Hf$_4$SbAs$_2$P [P$\bar{6}$m2, hexagonal] by DFT-r2SCAN => DOS-weighted average of E − E$_F$ over occupied As 4s states -12.57 eV, occupation n_4p per As atom 3.7, DOS-weighted average of E − E$_F$ over occupied As 4p states -4.57 eV, occupation n_3p per P atom 3.8, DOS-weighted average of E − E$_F$ over occupied P 3p states -3.98 eV
Rb3BaCe2S6 [C2/m] by r²SCAN+rVV10 => DOS-weighted average of E − E$_F$ over occupied Ce 4f states -0.84 eV, occupation n_3p per S atom 4.9, DOS-weighted average of E − E$_F$ over occupied S 3p states -2.16 eV
CaEuCu$_2$Sb$_2$ [P$\bar{3}$m1, trigonal] by DFT-r2SCAN => DOS-weighted average of E − E$_F$ over occupied Sb 5s states -10.09 eV, occupation n_5p per Sb atom 4.3, DOS-weighted average of E − E$_F$ over occupied Sb 5p states -3.10 eV
CuSbAs2 [I-42d] by r²SCAN+rVV10 => DOS-weighted average of E − E$_F$ over occupied As 4s states -11.56 eV, occupation n_4p per As atom 3.7, DOS-weighted average of E − E$_F$ over occupied As 4p states -3.83 eV
Y$_6$C$_2$Se$_2$S [C2/m, monoclinic] by DFT-r2SCAN => DOS-weighted average of E − E$_F$ over occupied S 3p states -5.22 eV
PuBr$_5$Cl [Cm, monoclinic] by r²SCAN+rVV10 => DOS-weighted average of E − E$_F$ over occupied Cl 3p states -2.64 eV
In$_4$BiTe$_2$ [I4$_1$/amd, tetragonal] by r²SCAN+rVV10 => DOS-weighted average of E − E$_F$ over occupied Bi 6p states -2.88 eV, occupation n_5s per Te atom 1.7, DOS-weighted average of E − E$_F$ over occupied Te 5s states -11.50 eV, occupation n_5p per Te atom 4.2, DOS-weighted average of E − E$_F$ over occupied Te 5p states -3.15 eV
Chevrel-phase BiMo$_6$Se$_8$ by DFT-r2SCAN => DOS-weighted average of E − E$_F$ over occupied Se 4p states -3.47 eV
La$_5$Sn$_2$P$_2$ [Cmce, orthorhombic] by r²SCAN+rVV10 => DOS-weighted average of E − E$_F$ over occupied Sn 5p states -1.87 eV, occupation n_3p per P atom 3.8, DOS-weighted average of E − E$_F$ over occupied P 3p states -2.67 eV
Sr$_2$GeAsP [P2$_1$/m, monoclinic] by r²SCAN+rVV10 => DOS-weighted average of E − E$_F$ over occupied As 4p states -2.29 eV, occupation n_3p per P atom 4.1, DOS-weighted average of E − E$_F$ over occupied P 3p states -2.94 eV
La$_2$MgNi$_3$As$_4$ [P$\bar{4}$m2, tetragonal] by DFT-r2SCAN => DOS-weighted average of E − E$_F$ over occupied As 4s states -11.73 eV, occupation n_4p per As atom 3.8, DOS-weighted average of E − E$_F$ over occupied As 4p states -4.00 eV
Li3Ag2NpS6 [C2/m] by DFT-r2SCAN => DOS-weighted average of E − E$_F$ over occupied S 3p states -2.76 eV
Ga$_2$GeSb [I$\bar{4}$2d, tetragonal] by r²SCAN+rVV10 => DOS-weighted average of E − E$_F$ over occupied Ge 4p states -2.43 eV, occupation n_5s per Sb atom 1.4, DOS-weighted average of E − E$_F$ over occupied Sb 5s states -9.06 eV, occupation n_5p per Sb atom 3.2, DOS-weighted average of E − E$_F$ over occupied Sb 5p states -2.46 eV
Y6BiAs3Se2 [C2/m] by r²SCAN+rVV10 => DOS-weighted average of E − E$_F$ over occupied As 4s states -11.35 eV, occupation n_4p per As atom 4.0, DOS-weighted average of E − E$_F$ over occupied As 4p states -3.28 eV, occupation n_4p per Se atom 4.7, DOS-weighted average of E − E$_F$ over occupied Se 4p states -4.72 eV
Cs$_3$In$_2$I$_7$ [I4/mmm, tetragonal] by r²SCAN+rVV10 => DOS-weighted average of E − E$_F$ over occupied I 5p states -2.81 eV
Y$_8$GeSe$_3$S$_4$ [R$\bar{3}$m, rhombohedral] by DFT-r2SCAN => DOS-weighted average of E − E$_F$ over occupied Se 4p states -4.97 eV, occupation n_3p per S atom 4.6, DOS-weighted average of E − E$_F$ over occupied S 3p states -5.55 eV
MnZrTiSe4 [Cm] by DFT-r2SCAN => DOS-weighted average of E − E$_F$ over occupied Se 4p states -3.75 eV
Ba$_5$LaSe$_6$ [C2/m, monoclinic] by r²SCAN+rVV10 => DOS-weighted average of E − E$_F$ over occupied Se 4p states -3.66 eV
Eu$_4$AsSe$_3$ [I4/mmm, tetragonal] by r²SCAN+rVV10 => DOS-weighted average of E − E$_F$ over occupied As 4p states -1.51 eV, occupation n_4p per Se atom 4.6, DOS-weighted average of E − E$_F$ over occupied Se 4p states -3.21 eV
SrLa5Te6 [C2/m] by r²SCAN+rVV10 => DOS-weighted average of E − E$_F$ over occupied Te 5p states -3.96 eV
Y3SbS2 [P-3m1] by DFT-r2SCAN => DOS-weighted average of E − E$_F$ over occupied S 3p states -5.47 eV
ThTe$_2$Cl$_2$ [C2/m, monoclinic] by r²SCAN+rVV10 => DOS-weighted average of E − E$_F$ over occupied Te 5p states -2.39 eV, occupation n_3p per Cl atom 5.3, DOS-weighted average of E − E$_F$ over occupied Cl 3p states -4.49 eV
La$_2$AgC [Cmcm, orthorhombic] by DFT-r2SCAN => DOS-weighted average of E − E$_F$ over occupied C 2p states -1.61 eV
Hf4SiC2Sb [P-6m2] by DFT-r2SCAN => DOS-weighted average of E − E$_F$ over occupied Sb 5s states -10.28 eV, occupation n_5p per Sb atom 3.5, DOS-weighted average of E − E$_F$ over occupied Sb 5p states -3.95 eV